Within ωB97M-V/SMD//B3LYP-D4, the second transition state of HF2⁻-induced Si-Ge bond cleavage, with NH4⁺ present, in the SiGe cluster model SiH2(OH)-GeH3 in aqueous solution (3 further explicit waters, etchant at 1 mol/L, its parts already together, associative path; at this point: Si-Ge breaks) is found to have a Si-Ge Wiberg bond order (bond to the leaving group) of 0.15, an intrinsic atomic orbital charge on the central Si of 1.40 e and an intrinsic atomic orbital charge on the leaving Ge of -0.39 e. the first transition state in the aqueous oxidation of the Si-Ge bond of Si(GeH3)(OH)2-GeH3 (a cluster model of SiGe) by HO2⁻ (4 further explicit waters, etchant at 1 mol/L, multistep oxidation; at this point: Si-O forms) was studied in ωB97M-V/SMD//B3LYP-D4, where its Si-Ge Wiberg bond order (bond to the leaving group) equals 0.91, its intrinsic atomic orbital charge on the central Si equals 1.15 e, its intrinsic atomic orbital charge on the leaving Ge equals 0.16 e and its Si-O Wiberg bond order (forming bond) equals 0.19.